DFT results

We ran r2SCAN+rVV10 on the band of the Si-O stretch of OH bonded to Si (mixed with the bend of OH bonded to Si; motion of the slab's own bonds; the lower in wavenumber of 2 such; 2 modes per cell) at the reacting site before the step O-SiMe3* + ZrCp(NMe2)3 → O-Zr(C5H5)(NMe2)2* + SiMe3(NMe2) (earlier: SiMe3(NMe2) binds at O-H and loses NMe2 as HNMe2) on α-cristobalite SiO2(101) with 4.9 single silanols per nm² (1.6 nm² cell) (remark: not checked against measurements) and found that its infrared intensity (per cell, field normal to the surface) is 200 km/mol.